Q: What does DFT-LDA give for ordered Mg₀.₇₅Zn₀.₂₅S (space group Pm3̄m)?
A: The E_f is -1.35 eV per atom.

Task: estimate the PET-OMat-S (machine-learned potential) result for FeNi₇ (space group Cmmm) (+2.4% strain applied along the [001] axis).
Answer: ΔE vs. the undeformed cell 4.412 meV per atom and applied uniaxial stress (σ > 0 for tension) 5.139 GPa

Task: estimate the DFT (PBE) result for NiCo2Al6 (space group P4/mmm) (at 4 GPa).
Answer: cell volume per atom 14.6 Å^3/atom

Q: What does MACE-MPA-0 (machine-learned potential) give for SrSn₃ (space group Pm3̄m)?
A: The bulk modulus is 35 GPa.

Q: What does DFT-LDA give for Cu₂FeSnS₄ (CFTS) (space group Fmm2) (+3% isotropic strain within the (100) plane)?
A: The net magnetization is 0.00 Bohr magnetons per atom.

Task: estimate the DFT (PBE) result for WC-type molybdenum phosphide (+1.6% strain applied along the [112̄0] axis).
Answer: electronic DOS in a window of about ±0.2 eV centered on the Fermi energy 0.422 states/eV per atom, average vF 5.844 10⁵ m/s, ΔE vs. the undeformed cell 3.003 meV per atom and applied uniaxial stress (σ > 0 for tension) 4.138 GPa

Task: estimate the PBE+U result for KScV₂F₁₀ (space group Pmma).
Answer: unit-cell edge length a 7.898 Å, lattice constant b 7.492 Å and c 6.485 Å

Task: estimate the DFT-LDA result for an atomically thin sheet of WSeTe (biaxial strain ε∥ = +4.8%) (remark: doubtful).
Answer: VBM depth below vacuum 5.51 eV